Calculations on rubidium hexafluoroplatinate(IV) [No. 164] (+1.5% shear strain between [11-20] and [1-100]) with PBE yield a calculated lowest direct bandgap of 2.610 eV. Calculations on sodium bismuthate(V) [No. 148] (on the lattice of NaNbO3) with PBE yield a calculated band-gap energy of 1.6 eV. In the lab, unstrained NaBiO3 (R-3) shows a band gap of 2.53 eV.